{"formula": "SnPtSe4", "sg": "C2/m", "case": "sheet, 2 layers", "xc": "HSE", "calculated direct band gap [eV]": 1.684}
{"formula": "Zr₂N₂O", "sg": "I4/mmm, #139", "case": "(101) surface, 3.8 Å film", "xc": "HSE", "calculated direct band gap [eV]": 4.326}
{"formula": "CdGa₂SnO₆", "sg": "C2/c, #15", "case": "(001) surface, 11.1 Å film", "xc": "r²SCAN-L", "calculated direct band gap [eV]": 1.007}
{"formula": "GaSb", "sg": "R-3m", "xc": "HSE", "calculated direct band gap [eV]": 0.696, "observed": "GaSb (zincblende, F-43m): band gap 0.75 eV (300 K)"}
{"formula": "FrAuI₂Cl", "sg": "I4/mmm, #139", "case": "(100) surface, 4.1 Å film", "xc": "HSE", "calculated direct band gap [eV]": 1.617}
{"formula": "ordered Cd₀.₇₅Hg₀.₂₅S", "sg": "Pmn2₁, #31", "xc": "HSEsol", "calculated direct band gap [eV]": 1.591}
{"formula": "ScGeBiTe₄", "sg": "R3m, #160", "xc": "r²SCAN+rVV10", "calculated direct band gap [eV]": 0.831}
{"formula": "In4P3As", "case": "(11-20) film, about 10 Å thick ({110} on the underlying cubic axes)", "xc": "HSEsol", "calculated direct band gap [eV]": 1.656}
{"formula": "Pb₂CdI₆", "sg": "P3̄1m, #162", "case": "2D sheet, 2 layers", "xc": "HSE06+D3", "calculated direct band gap [eV]": 3.402}
{"formula": "Ac₂SiBr₂", "sg": "P3̄m1, #164", "case": "2D sheet, 1 layer", "xc": "r²SCAN+D3(BJ)-ATM", "calculated direct band gap [eV]": 0.729}
{"formula": "SbGaSe2Te", "sg": "Pm", "case": "sheet, 2 layers", "xc": "v2-sregTM", "calculated direct band gap [eV]": 0.569}
{"formula": "Sr₂TiPtO₆", "sg": "I4/m, #87", "case": "(100) surface, 8.2 Å film", "xc": "HISS", "calculated direct band gap [eV]": 2.314}
{"formula": "RbSrCl₃", "sg": "Pnma, #62", "case": "(001) surface, 15.2 Å film", "xc": "HISS", "calculated direct band gap [eV]": 6.649}
{"formula": "Ga3NPAs", "sg": "Imm2", "case": "(010) surface, 3.7 Å film", "xc": "HSEsol", "calculated direct band gap [eV]": 1.350}
{"formula": "AgAlO₂ (silver aluminum oxide)", "sg": "I4̄2d, #122", "xc": "HISS", "calculated direct band gap [eV]": 3.540}
{"formula": "Ba₂MgF₆", "case": "slab cut parallel to the (100) plane, about 8 Å thick (on the ordered crystal's own axes), with Cl for the outermost F", "xc": "GGA-PBEsol", "calculated direct band gap [eV]": 5.216}